First-principles data

[HSE06 ΔSCF] Ge(001)–GeO2 interface, Ge atom (bonded to 3 Ge at 2.47 to 2.49 Å; 0.0 Å from the defect's centre; 1.3 Å into the Ge from the interface) at a Ge dangling bond (backed by three Ge) (charge -1; 1.3 Å into the Ge from the interface) in a stack (remark: atoms' shifts narrowly missed their lab check; one small model of the interface): Ge 2p BE shift (zero at the mean line inside defect-free Ge) = -1.05 eV
[HSE06 ΔSCF on r2SCAN geometries] germanium-I, Sn-S pair (Sn(Ge)–S(Ge)), at the measured lattice, charge +2, atom: Ge with 3 Ge at 2.45 to 2.46 Å and 1 S at 2.50 Å, 2.5 Å from the defect (remark: such values missed their lab check; one k-point can split like atoms by about 0.3 eV): change in germanium 2p binding energy from its perfect-crystal value = 1.12 eV
[PBEsol ΔSCF on r2SCAN geometries] α-quartz GeO2 in P3121, F on O's site next to interstitial H, charge 0, atom: Ge with 1 H at 1.49 Å and 3 O at 1.76 to 1.79 Å, 1.5 Å from the defect (remark: such values missed their lab check): change in germanium 2p binding energy from its perfect-crystal value = -0.49 eV
[r2SCAN ΔSCF] monoclinic zirconia, Hf-Ge pair (Hf(Zr)–Ge(Zr)), charge -2, atom: Ge with 3 O at 1.94 to 2.03 Å, part of the defect (remark: such values missed their lab check): Ge 2p core-level shift with respect to Ge_Zr in the 0 charge state = -2.19 eV, initial-state Ge 2p binding-energy shift with respect to the Ge_Zr defect with charge 0 = -2.20 eV, final-state component of the Ge 2p CLS (vs. Ge_Zr with q = 0) = 0.01 eV